DFT results

At the DFT (r2SCAN) level, CaYNi2Ge4 (space group Amm2, #38) shows a mean interband ε2 from 800 to 2500 nm of 25. According to r2SCAN+U, Fe5O3F7 (space group C2, #5) has a distance to the next valence band of its spin of 0.08 eV and a distance to the valence top of the other spin of 0.17 eV.